| Formula | Theory | Remark | 0 K thermochemical threshold energy [eV] |
|---|---|---|---|
| gas-phase ion-pair formation e⁻ + YH(OiPr)2 → Y(OiPr)2⁺ + H⁻ + e⁻ | PBE0-D3(BJ)//ωB97X-D3(BJ) | not checked against measurements | 7.48 |
| the gas-phase dissociative ionization e⁻ + VCp(OH) → VCp + OH⁺ + 2 e⁻ | r²SCAN-D4//ωB97X-D3(BJ) | not checked against measurements | 18.40 |